First-principles data

Q: What does the study of a defect in HSE06 (with r²SCAN+rVV10's lattice and size correction) give for a sulfur vacancy in Na2S3Ti in C2/m?
A: The depth of the deepest S vacancy level from the nearest band edge (HSE06) is 0.83 eV.